First-principles data

crystal, space group, theory, remark, mixing energy relative to Mo3Pt5 and Ta3Pt5 in the Cmmm structure [meV/atom]
Ta5MoPt10, Immm, r²SCAN+rVV10+SOC, doubtful: it includes the strain energy of another functional's geometry, -60.57
Ta2MoPt5, Cmmm, PET-OMAD-S (machine-learned potential), -, -105.2